Task: estimate the HSE06 result for beta-RuP4 (space group P-1) (on the r2SCAN structure).
Answer: calculated least direct gap 2.13 eV
Experimentally, it has a band gap of 0.64 eV (h, triclinic, powder, 400 to 550 K, thermal gap, twice the resistivity activation energy, resistivity vs temperature).